First-principles data

According to MACE-MPA-0 (machine-learned potential), the (110) surface plane of cubic PtGaGe [F4̄3m] (10.5 Å film) has a specific surface energy of 0.84 J/m².
According to rSCAN, the (100) surface of Tl2PdHgCl6 [C2/m] (10.3 Å film) (remark: doubtful: it includes the strain energy of another functional's geometry) has a specific surface energy of 0.10 J/m².
According to HSE06 hybrid DFT, the (100) surface of SrRhGa3 [I4mm] (10.8 Å film) (remark: doubtful: it includes the strain energy of another functional's geometry) has a specific surface energy of 0.95 J/m².
At the HSE06 hybrid DFT level, the (010) surface plane of orthorhombic Sr₂OTe [Cmcm] (14.6 Å film) shows a specific surface energy of 0.50 J/m².